When the reaction NiCl2* → NiCl* + Cl* on Ni-terminated δ-Ni2Si(100) (axes b < a < c) precovered with 13.4 Si per nm² (1.05 nm² cell) is calculated with harmonic transition-state theory on r2SCAN+rVV10//rev-vdW-DF2 (remark: the same calculation in rev-vdW-DF2 missed its lab check on clean surfaces' barriers; the surface itself rearranges; it may split as it lands; the saddle is mainly another motion than the bond's breaking), the base-10 logarithm of the forward reaction rate constant in s⁻¹ at 200 °C is 10.6, the base-10 logarithm of the forward reaction rate constant in s⁻¹ at 300 °C is 10.9 and the base-10 logarithm of the forward reaction rate constant in s⁻¹ at 400 °C is 11.1.